First-principles data

H interstitial in amorphous In-Ga-Zn-O (In:Ga:Zn = 3:2:1), 174-atom model no. 2 by HSE06 (relaxed in HSE06) + transition-state theory with r2SCAN prefactors (remark: a learned potential made the glass; the activation energy is too high, to judge by measurements) → log10 D (cm²/s) at 100 °C, E$_F$ at the CBM, with trapping in charge state -1 -15.2
H interstitial in amorphous In-Sn-Zn-O (In:Sn:Zn = 4:1:1), 150-atom model no. 5 by DD-PBE0 + transition-state theory with r2SCAN prefactors (remark: a learned potential made the glass; the activation energy is too high, to judge by measurements on In-Ga-Zn oxides) → log10 of the defect diffusion coefficient in cm²/s for charge state +1 at 100 °C -17.9, log10 of the defect diffusion coefficient in cm²/s for charge state +1 at 200 °C -14.3, log10 of the defect diffusion coefficient in cm²/s for charge state +1 at 300 °C -12.1, log10 of the defect diffusion coefficient in cm²/s for charge state +1 at 400 °C -10.5
oxygen vacancy in 1:1:4 amorphous In-Ga-Zn oxide (In:Ga:Zn cation ratio), 156-atom model no. 5 by HISS + transition-state theory with r2SCAN prefactors (remark: a learned potential made the glass; not checked against measurements; corrected for the glass's own relaxation) → log10 D (cm²/s) at 100 °C, E$_F$ at the CBM, with trapping in charge state 0 -24.5
H_i in a-Ga-Zn-O (Ga:Zn = 1:2), 156-atom model no. 5 by DD-PBE0 + transition-state theory with r2SCAN prefactors (remark: a learned potential made the glass; the activation energy is too high, to judge by measurements) → log10 D (cm²/s) at 100 °C, E$_F$ at the CBM, with trapping in charge state -1 -31.4, log10 D (cm²/s) at 200 °C, E$_F$ at the CBM, with trapping in charge state -1 -25.2, log10 D (cm²/s) at 300 °C, E$_F$ at the CBM, with trapping in charge state -1 -21.1, log10 D (cm²/s) at 400 °C, E$_F$ at the CBM, with trapping in charge state -1 -18.3